First-principles data

* non-crystalline SiO2 with 4.1 surface OH groups per square nanometer, dicarbonyl(cyclopentadienyl)(ethyl)ruthenium adsorbed on a full inhibitor layer of bis(dimethylamino)dimethylsilane (bound by SiMe2(NMe2)2 + H* → SiC4H12N* + C2H7N; 2.1 per nm²), less one molecule per cell,, 1.45 nm² supercell: r²SCAN+rVV10 (remark: one patch of a glass that a learned potential made; the reference layer relaxed to a lower form; the slab has a lower form) nearest-neighbor distance from the molecule's H to surface Si 2.94 Å, vertical position of the precursor's Ru atom relative to the topmost non-hydrogen atom of the unperturbed layer, positive above 0.4 Å, net Bader charge on the adsorbed molecule 0.00 e